Computed values

4H-carborundum (P63mc, #186), C-F pair (C_Si–F_C), 4H polytype, charge +2, Cs symmetry, local vibrational mode: the highest of 3, mostly of atoms other than the defect's C and F, in a phonon gap by HSE06 at r2SCAN's lattice (remark: its lab check passed, but had no case like this) => harmonic frequency 712 cm^-1
zinc-blende aluminium arsenide, C-vacancy pair (C_As–V_As), charge 0, Cs symmetry, local vibrational mode: the 3rd highest of 11 found about its light atoms, mainly a stretch of Al-C by HSE06 at r2SCAN's lattice (remark: the defect has a further local mode, which wasn't calculated) => harmonic mode frequency ω (64-site supercell, Brillouin zone sampled at one point) 579 cm^-1
α-cristobalite SiO2(101) surface with 4.9 single silanol groups per nm², band of the symmetric N-C stretch of CH3 bonded to N (mixed with the N-N stretch of NH bonded to Hf and N; one mode per cell) at the reacting site after the step O-HfCl3* + Me2NNH2 → O-HfCl2(NHNMe2)* + HCl (earlier: HfCl4 binds at O-H and loses Cl as HCl), 1.6 nm² supercell by rev-vdW-DF2 (remark: such values missed their lab check in r2SCAN+rVV10; the product may have lower forms) => harmonic vibrational frequency 806 cm^-1
ZrSiO4 (I41/amd), Al on Si's site next to P on Si's site, charge 0, Cs symmetry, local vibrational mode: the only one by PBEsol at r2SCAN's lattice (remark: its lab check passed, but had no case like this; may lie within the host's longitudinal optical band) => harmonic frequency 1107 cm^-1
pristine Ir(111), band of the bend of IrH bonded to 9 Ir (the lower in wavenumber of 2 such; one mode per cell) at the reacting site before the step Br* + H* → HBr (earlier: HBr dissociates at a bond to H), 1.0 nm² supercell by r2SCAN+rVV10 (remark: such values missed their lab check in r2SCAN+rVV10) => harmonic vibrational frequency 422 cm^-1, harmonic frequency with H replaced by D 300 cm^-1
hydroxylated α-Al2O3(0001), with 15.3 bridging OH per nm², band of the C-C stretch of CH bonded to two C (mixed with the bend of CH bonded to two C; the 2nd highest in wavenumber of 3 such; one mode per cell) at the reacting site after the step O-H* + SiPh(OMe)3 → O-SiPh(OMe)2* + MeOH, 1.4 nm² cell by rev-vdW-DF2 (remark: such values missed their lab check in r2SCAN+rVV10; the product may have lower forms) => harmonic vibrational frequency 1295 cm^-1
pristine Mo(110), band of the Mo-N stretch of N bonded to two C and two Mo (mixed with the skeletal bend at N bonded to two C and two Mo; one mode per cell) at the reacting site after the step NMe2* → MeN=CH2* + H* (earlier: NMe2 is adsorbed alone), 1.1 nm² supercell by rev-vdW-DF2 (remark: such values missed their lab check in r2SCAN+rVV10; the product may have lower forms) => harmonic vibrational frequency 423 cm^-1
bare AlN(10-10), band of the Al-N stretch of N bonded to Al and two C (mixed with the symmetric N-C stretch of CH3 bonded to N; one mode per cell) at the reacting site after the step SiMe3(NMe2) → SiMe3* + NMe2*, 0.9 nm² cell by DFT-PBEsol (remark: the product may have lower forms) => harmonic vibrational frequency 618 cm^-1